clean Mo(110) compared with amorphous HfO₂ with an OH density of 6.7 nm⁻², initial uptake of MoCl5 with no inhibitor, precursor partial pressure 10 Pa
functional: transition-state theory on optB88-vdW//r²SCAN+rVV10 (no better than guessing on published processes)
remark: r2SCAN+rVV10 missed its lab check on sticking probabilities; first steps on ideal surfaces, not a film's selectivity; one patch of a glass that a learned potential made; this approach missed its lab check on selectivity; uptake on HfO2 may be too high; uptake on Mo(110) may be too high
log10 of the relative uptake rate on Mo(110) versus HfO₂ at 250 °C: 0.0
log10 of the relative uptake rate on Mo(110) versus HfO₂ at 400 °C: 0.0
log10 of the relative uptake rate on Mo(110) versus HfO₂ at 550 °C: 0.0